Calculated properties

LaMgCuGe2 in No. 119 / r2SCAN meta-GGA / reflectance at a wavelength of 450 nm 51 % / reflectance at a wavelength of 550 nm 53 % / reflectance at a wavelength of 633 nm 48 % / reflectance at a wavelength of 650 nm 48 %
Nb12PtGa3 in No. 47 / r2SCAN meta-GGA / PDOS(EF) of niobium 4d orbitals per eV per atom of Nb 1.27 / PDOS(EF) of platinum 5d orbitals per eV per atom of Pt 0.37 / PDOS(EF) of gallium 4s orbitals per eV per atom of Ga 0.041 / PDOS(EF) of gallium 4p orbitals per eV per atom of Ga 0.32
Th6RuTe2 in No. 189 / r2SCAN+rVV10 / Ru-site Vzz 9.04 ×10²¹ V/m² / EFG asymmetry (Ru) 0.00 / Ru NQCC (absolute value) 101 MHz / highest-frequency Ru NQR line 30.2 MHz / Te-site Vzz -7.39 ×10²¹ V/m² / EFG asymmetry (Te) 0.00
VOF in Pnma / HSE06 hybrid DFT / calculated electronic band gap 3.05 eV
AuSb2As in No. 25 / HSE06 hybrid DFT / calculated energy gap including spin-orbit interaction 0.00 eV
AgCuInCl6 in No. 5 / r2SCAN meta-GGA / on-site magnetic moment m_Ag 0.05 μ_B / on-site magnetic moment m_Cu 0.57 μ_B
Na2SrThS4 in No. 10 / r2SCAN+rVV10 / cell volume per atom 24.9 Å3/atom
Sc2SnN in No. 166 / r2SCAN meta-GGA / mean Bader atomic volume of scandium 10.8 Å^3 / mean Bader atomic volume of tin 31.0 Å^3 / mean Bader atomic volume of nitrogen 15.2 Å^3
YSnS in No. 129 / r2SCAN meta-GGA / mean Bader atomic volume of yttrium 15.6 Å^3 / mean Bader atomic volume of tin 28.1 Å^3 / mean Bader atomic volume of sulfur 27.7 Å^3
Ca3LaZn8 in No. 160 / r2SCAN meta-GGA / PDOS(EF) of calcium 3d orbitals per eV per atom of Ca 0.63 / PDOS(EF) of lanthanum 5d orbitals per eV per atom of La 1.04 / PDOS(EF) of lanthanum 4f orbitals per eV per atom of La 0.14 / PDOS(EF) of zinc 3d orbitals per eV per atom of Zn 0.009
Ba2AuGa4Ge3 in No. 115 / r2SCAN meta-GGA / reflectance at a wavelength of 450 nm 57 % / reflectance at a wavelength of 550 nm 54 % / reflectance at a wavelength of 633 nm 58 % / reflectance at a wavelength of 650 nm 60 %
CrTa2O5N in No. 1 / r2SCAN+U shifted to the HSE06 gap / absorption threshold for vertical transitions at α = 1 μm⁻¹ 3.53 eV / calculated absorption threshold measured from the band-gap energy 0.39 eV / absorption threshold for vertical transitions at α = 10 μm⁻¹ 3.73 eV / direct contribution to the absorption coefficient at 589 nm 0.00 per μm / η_max of an ideal 0.5 μm thick solar cell (direct transitions only) 1.6 %
KFeTaS3 in No. 11 / r2SCAN meta-GGA / Fermi-level DOS including spin-orbit effects 0.04 per eV per atom / E_coh (SOC) 4.78 eV per atom
MgZrTa in Cmme / r2SCAN meta-GGA / Zr 4d orbital occupancy per atom 3.3 / normalized first moment of the occupied Zr 4d projected density of states about EF -1.41 eV / Ta 5d orbital occupancy per atom 4.0 / normalized first moment of the occupied Ta 5d projected density of states about EF -1.66 eV
Zr2Mn3Si in No. 194 / r2SCAN meta-GGA / Mn NQCC (absolute value) 24.2 MHz / highest-frequency Mn NQR line 7.19 MHz / Si-site Vzz -1.58 ×10²¹ V/m² / EFG asymmetry (Si) 0.08
C10H9BrCuNS in No. 2 / r2SCAN+rVV10 / calculated electronic band gap 2.11 eV